DFT results

Compound & Method & Remark & Mass density ρm [g cm⁻³] & Tensile modulus [GPa] & Average number of nearest neighbors per cation & Average bond length [Å] & Formation energy [eV/atom] \\
\hline
a-Hf0.53W0.28Ge0.12Ti0.07Ox & r²SCAN+rVV10 & a learned potential made the glass & 6.939 & 81.6 & 5.66 & 1.996 & -2.94 \\
amorphous silicon oxynitride (SiO1.581N0.279) & r²SCAN+rVV10 & a learned potential made the glass & 2.413 & 96.5 & 3.99 & 1.646 & -2.60 \\